{"formula": "wurtzite GaN", "case": "Si_Ga-Fe_Ga, charge +1, spin 5/2, about C1 symmetry, nucleus: N with 3 Ga at 1.94 to 1.96 Å and 1 Fe at 1.96 Å, 1.96 Å from the atom with the most spin", "xc": "hybrid DFT (HSE06)", "p contribution to the site's PAW-sphere spin magnetisation [electrons]": 0.107}
{"formula": "second transition state in the aqueous cleavage of the Si-N bond of SiF2-NH in the ring SiF2NH(SiH2NH)3 (a cluster model of silicon nitride) by water (helped by H3PO4)", "case": "3 further explicit waters, etchant at 1 mol/L, associative path; at this point: H transfer", "xc": "B3LYP-D4/C-PCM", "Si-N bond distance (bond to the leaving group) [Å]": 1.793, "imaginary frequency magnitude [1/cm]": 668}
{"formula": "the reaction Si3H8* → SiH3SiH2* + SiH3* on Ni/Si-terminated NiSi(111) precovered with 1.9 acac per nm²", "case": "1.54 nm² cell, acac: acetylacetonate", "xc": "optB88-vdW//rev-vdW-DF2", "remark": "the same calculation in rev-vdW-DF2 missed its lab check on clean surfaces' barriers; the surface itself rearranges; only an estimate, as no saddle converged", "activation energy of the reverse reaction from the separately adsorbed products [eV]": 2.18, "transition-state energy relative to the gas-phase reactant [eV]": 0.38}
{"formula": "amorphous SiO2 with 4.1 OH/nm²", "case": "band of the O-H stretch of hydrogen-bonded OH bonded to Si (the higher in wavenumber of 2 such; one mode per cell) at the reacting site before the step O-H* + SiMe3(NC4H8) → O-SiMe2(NC4H8)* + CH4, 1.5 nm² cell", "xc": "r²SCAN+rVV10", "remark": "not checked against measurements; one small patch, and a learned potential made the glass", "IR intensity per cell with the field normal to the surface [km/mol]": 0.3}
{"formula": "near-interface O vacancy in polar-face SiO2/4H-SiC interface model 3", "case": "0.6 Å into the amorphous SiO2 from interface 2, the C face, (000-1), of 4H-SiC against SiO2, at a site bonded to 1 C + 1 Si", "xc": "TASK", "remark": "one site in one model; shallow levels aren't counted", "charge state stable throughout the bandgap of 4H-SiC [e]": 0.00}
{"formula": "NO adsorbed on Ru(0001) precovered with 1.3 dmbd per nm²", "case": "1.59 nm² cell, dmbd: 2,3-dimethylbutadiene", "xc": "rev-vdW-DF2", "shortest N–Ru bond length between adsorbate and surface [Å]": 2.03, "N–O bond distance in the adsorbate [Å]": 1.24}
{"formula": "monoclinic HfO2", "sg": "P21/c", "case": "Sc on Hf's site next to Ta on Hf's site, charge +1, spin 1/2, about C1 symmetry, nucleus: Ta with 7 O at 1.94 to 2.23 Å, part of the defect, 5.35 Å from the atom with the most spin", "xc": "DD-PBE0 on HSE06 geometries", "remark": "transition-metal guests' couplings missed their lab check; the isotropic part lacks core polarization", "A_dip(¹⁸¹Ta) (A∥ = A_iso + 2A_dip) [MHz]": 0.04}
{"formula": "monoclinic ZrO2", "sg": "P21/c", "case": "N on O's site next to Nb on Zr's site, charge -1, spin 1/2, on the O site with 4 Zr at a mean 2.21 Å, about C1 symmetry, nucleus: Nb with 6 O at 2.03 to 2.28 Å and 1 N at 2.04 Å, part of the defect and with the most spin", "xc": "hybrid DFT (HSE06)", "Voronoi atomic spin population ρ [electrons]": 0.766, "integrated s spin density inside the atomic PAW sphere [electrons]": 0.005, "p contribution to the site's PAW-sphere spin magnetisation [electrons]": 0.007, "atomic d spin population ρd (PAW sphere) [electrons]": 0.741}
{"formula": "dissociation of adsorbed Al(dmap)(CH3)2 into adsorbed Al(CH3)2 and adsorbed dmap on Al-terminated Ni2Al3(10-11)", "case": "dmap: 1-dimethylamino-2-propoxide", "xc": "r²SCAN+rVV10//rev-vdW-DF2", "remark": "this method puts whole depositions too far uphill", "reaction energy for separately adsorbed reactants and products [eV]": -0.42}
{"formula": "InGaZnO4 (amorphous, low density, 4.75 g/cm³)", "case": "O atom (of a hydroxyl; neighbours Ga at 2.05 Å (which has 5 O), Zn at 2.15 Å (4 O), In at 2.33 Å (5 O); H at 0.972 Å; 0.97 Å from the defect) at interstitial H (charge +1; as a hydroxyl; nearest metals Ga at 2.4 Å, Zn at 2.6 Å, In at 2.7 Å, Ga at 3.2 Å and Zn at 3.3 Å)", "xc": "LAK on r²SCAN geometries", "remark": "such values missed their lab check; a learned potential made the glass; includes a lasting rearrangement of the glass", "¹⁷O C_Q [MHz]": -5.83, "ηQ": 0.56}
{"formula": "rock-salt MgO", "case": "Zr_Mg, charge 0, spin 1, about D4h symmetry, nucleus: Zr with 6 O at 2.21 to 2.28 Å, part of the defect and with the most spin", "xc": "r²SCAN on HSE06 geometries", "Voronoi atomic spin population ρ [electrons]": 1.308}
{"formula": "H_O in a-InMgO (In:Mg = 5:1)", "case": "mean over sites", "xc": "hybrid DFT (HSE06)", "remark": "a learned potential made the glass; not checked against measurements; the RPA puts such levels lower in energy; only 6 of 12 sites gave a value; leaves out sites that trap nothing, so probably too deep for the whole film; some of its traps are shallow in r2SCAN, and may ionise in a larger cell", "(+/−) charge transition level below the CBM [eV]": -1.04, "depth of the ε(+1/-1) transition level below the CBM, after any downhill hop at each charge [eV]": -1.15}
{"formula": "Si(110), with one H on each top Si atom", "case": "etch step (*Si)(*SiH)2Si• + XeF2(g) → (*Si)(*SiH)2SiF + XeF(g) (the dangling bond taking F from XeF2), 1.25 nm² cell", "xc": "transition-state theory on RPBE//r²SCAN+rVV10", "remark": "r2SCAN+rVV10 missed its lab check on barriers; a barrierless path may exist; semilocal DFT tends to lower or remove radicals' barriers", "decadic logarithm of the barrier-crossing frequency per vacant site in s⁻¹ from the gas at 1 Torr and 250 °C": 0.3, "decadic logarithm of the barrier-crossing frequency per vacant site in s⁻¹ from the gas at 1 Torr and 600 °C": 1.5}
{"formula": "pristine Mo(110) slab", "case": "gain peak (mostly the umbrella of CH3 bonded to C) in the infrared difference spectrum (after less before, reacting groups only, field normal to the surface, 20 cm-1 line width) of the step SiH3(NiPr2) → SiH3* + NiPr2*, 1.1 nm² cell", "xc": "r²SCAN+rVV10", "remark": "not checked against measurements; the product may have lower forms", "gain in integrated IR intensity per cell, taken as that of one line of matching height [km/mol]": 4.1}
{"formula": "bixbyite In2O3", "sg": "#206", "case": "N_O-Mg_In, charge +1, spin 1/2, on the In site with 6 O at a mean 2.19 Å, about C1 symmetry, nucleus: In with 5 O at 2.08 to 2.20 Å, 3.06 Å from the atom with the most spin", "xc": "r²SCAN on HSE06 geometries", "remark": "the isotropic part lacks core polarization", "¹¹⁵In isotropic hyperfine constant [MHz]": -21.0, "¹¹⁵In anisotropic HF coupling A_aniso (A∥ = A_iso + 2A_aniso) [MHz]": 1.31}
{"formula": "pristine (111) facet of Ir", "case": "ordered monolayer of the alkyne C6H10 (R-C≡CH → RCC* + ½ H2, R = butyl), 5.24 molecules per nm², 1 per cell", "xc": "rev-vdW-DF2", "remark": "not checked against measurements", "surface work function prior to functionalisation [eV]": 5.79}
{"formula": "amorphous InGaO_x (In/Ga = 1/2)", "case": "O atom (neighbours Ga at 1.86 Å (which has 4 O), Ga at 1.88 Å (4 O), Ga at 1.96 Å (5 O); 2.95 Å from the defect) at an O vacancy holding one H (charge -1; as H on metal; the missing O was bonded to 3 Ga; nearest metals Ga at 1.9 Å, Ga at 2.1 Å, Ga at 2.4 Å, Ga at 2.7 Å and Ga at 3.4 Å)", "xc": "LAK on r²SCAN geometries", "remark": "such values missed their lab check; a learned potential made the glass; it may ionize in a larger cell; metals trap two of the electrons, and in HSE06 such forms are almost never as stable as charge +1", "¹⁷O C_Q [MHz]": 5.79, "ηQ": 0.68}
{"formula": "wurtzite AlN", "sg": "P63mc", "case": "Li on Al's site next to Ti on Al's site, charge +1, spin 1, about C1 symmetry, nucleus: Ti with 4 N at 1.84 to 1.94 Å, part of the defect, 5.0 Å from the atom with the most spin", "xc": "r²SCAN on HSE06 geometries", "remark": "the ground state is unsure", "Voronoi atomic spin population ρ [electrons]": 0.002}
{"formula": "a-HfO2 on a-InGa3Zn2O8", "case": "O atom (bonded to 3 Hf at 2.00 to 2.14 Å; 2.7 Å from the defect's centre; 5.0 Å into the amorphous HfO2 from the interface) at interstitial H (charge +1; 5.7 Å into the amorphous HfO2 from the interface) in a stack", "xc": "HSE06 ΔSCF", "remark": "atoms' shifts narrowly missed their lab check; one small model of the interface; includes a wider rearrangement of the stack", "O 1s binding energy shift relative to the average inside the defect-free amorphous HfO2 [eV]": 0.22}
{"formula": "amorphous InZnO_x (In/Zn = 1/2)", "case": "metal with a share of the trapped electrons at an O vacancy (charge 0)", "xc": "LAK on r²SCAN geometries", "remark": "such values missed their lab check, which had only other elements; a learned potential made the glass; some sites may ionize in a larger cell; some sites aren't minima in HSE06; some sites include a lasting rearrangement of the glass", "absolute value of C_Q(¹¹⁵In), averaged over 21 In-occupied sites [MHz]": 242, "¹¹⁵In C_Q magnitude (min. of 21 In sites) [MHz]": 61, "¹¹⁵In C_Q magnitude (max. of 21 In sites) [MHz]": 469, "variability (1 SD) in the magnitude of the ¹¹⁵In QCC (C_Q) across 21 In-occupied sites [MHz]": 103, "mean magnitude of the ¹¹⁵In quadrupolar coupling constant C_Q over the 6 sites coordinated by 3 O [MHz]": 309, "mean magnitude of the ¹¹⁵In quadrupolar coupling constant C_Q over the 10 sites coordinated by 4 O [MHz]": 246}
{"formula": "the reaction CHCCCHCO* → CHCCCH* + CO* on Rh(100)", "xc": "harmonic transition-state theory on r²SCAN+rVV10//rev-vdW-DF2", "remark": "the same calculation in rev-vdW-DF2 missed its lab check on barriers", "decadic logarithm of the forward rate coefficient in s⁻¹ at 200 °C": 7.0, "decadic logarithm of the forward rate coefficient in s⁻¹ at 300 °C": 8.2, "decadic logarithm of the forward rate coefficient in s⁻¹ at 400 °C": 9.1, "log10 of the reverse reaction rate per site in s⁻¹ at unit coverages and 300 °C": -0.7}
{"formula": "parallel bilayer of GaSe-type AlSe on HfSe2 in AbC CaaC stacking", "case": "sites lettered from the bottom, anions in capitals, strained to a common lattice", "xc": "HSE06-D3(BJ) on r²SCAN+rVV10 geometries", "remark": "not checked against measurements; sensitive to the layer spacing, which this method didn't relax", "energy relative to AbC AbbA stacking [meV per unit cell]": 113.86}
{"formula": "4H-SiC", "sg": "#186", "case": "Ti_Si-Cl_C, 4H polytype, charge +2, spin 1/2, on the quasi-cubic site of C and the quasi-cubic site of Si, about Cs symmetry, nucleus: C with 3 Si at 1.83 to 1.88 Å and 1 Ti at 1.96 Å, 1.96 Å from the atom with the most spin", "xc": "PBEsol on HSE06 geometries", "¹³C isotropic hyperfine parameter a_iso [MHz]": -6.19, "axial component b of the carbon-13 hyperfine tensor (A∥ = a + 2b) [MHz]": 0.63, "Voronoi atomic spin population ρ [electrons]": -0.004}
{"formula": "solid Fe(C12H28N2)Cl2 (C12H28N2 has SMILES CN(CCN(C)C(C)(C)C)C(C)(C)C)", "case": "molecular crystal, space group C2/c, 2 formula units per primitive cell", "xc": "PBE0-D4//rev-vdW-DF2", "remark": "the same calculation in rev-vdW-DF2 missed its lab check on differences between like compounds", "static sublimation energy without vibrational contributions [kJ mol⁻¹]": 133.1, "sublimation enthalpy at 298 K, estimated as the static lattice energy magnitude minus 2RT [kJ mol⁻¹]": 128.1, "D4 vdW part of the vibrationless sublimation energy [kJ mol⁻¹]": 102.1}